A substitutional arsenic impurity at the selenium site (site 1 of 3) in Ti₂ZrS₃Se₃ (space group No. 156) (16.7% As) was studied in rev-vdW-DF2, where its unit-cell edge length a equals 3.518 angstrom, its ⟨d⟩ from the doped site to its 3 NNs equals 2.672 angstrom and its ΔV/V (per-atom volumes) equals -1.518 %.